DFT-LDA run on trigonal Pt2S8VZr in P3m1, at p = 1 GPa finished: mean density of states in a window of roughly ±0.4 eV centred on EF = 0.313 states/eV per atom, electron spin polarization in an energy window around EF = 55.34 %, largest local magnetic moment (spin contribution) = 1.250 Bohr magnetons
GGA-PBEsol run on Hf2Nb3MoN6 in Amm2, -3% biaxial strain in the (001) plane finished: mean density of states in a window of roughly ±0.4 eV centred on EF = 0.364 states/eV per atom, elastic strain energy = 40.46 meV per atom, mean in-plane stress σ∥ (positive = tensile) = -20.93 GPa
SCAN run on trigonal C6Mo2Si3V in P3m1, uniaxial strain ε = +3% along [1-100] finished: mean density of states in a window of roughly ±0.4 eV centred on EF = 0.293 states/eV per atom
vdW-DF-cx run on Mo2TiPtSe8 in P2/m, at 2 GPa finished: mean density of states in a window of roughly ±0.4 eV centred on EF = 0.649 states/eV per atom